Computed values

rev-vdW-DF2 run on one Br_N substitutional defect at 2.4 Å depth under the ε-TaN(10-11) surface with N termination (remark: this method missed its lab check on pure metals; metastable, as the impurity lies over 1 eV lower away from the site) finished: E_sub(Br_N), Br from HBr(g) less ½ H2, N to NH3(g) less 3/2 H2 = 7.20 eV, energy change on moving the impurity to this site from an equivalent site 4.8 Å below the surface = -0.36 eV
rev-vdW-DF2 run on one iridium atom replacing titanium at a lattice site 1.3 Å below the terminating aluminum layer of the gamma-phase TiAl (110) surface, orientation given in four-atom-cell notation (remark: this method missed its lab check on pure metals) finished: Ir_Ti defect formation energy with chemical potentials from solid Ir and solid Ti = -1.00 eV, energy change on moving the impurity to this site from an equivalent site 4.2 Å below the surface = -0.52 eV
rev-vdW-DF2 run on Co/Si-terminated CoSi2(110) slab with Br substituted for one of its top-layer Si atoms, Br displaced from the lattice site after relaxation (remark: this method missed its lab check on pure metals) finished: E_f(Br_Si) vs. HBr(g) − 0.5 H2(g) and solid Si = -0.11 eV, energy change on moving the impurity to this site from an equivalent site 3.8 Å below the surface = -3.23 eV
BEEF-vdW on rescaled rev-vdW-DF2 geometries run on Ir substituting for one Al atom in the top layer of Al/Co-terminated CoAl(110) (remark: the same calculation in rev-vdW-DF2 missed its lab check on pure metals) finished: Ir_Al defect formation energy with chemical potentials from solid Ir and solid Al = 1.61 eV, energy change on moving the impurity to this site from an equivalent site 4.1 Å below the surface = -0.69 eV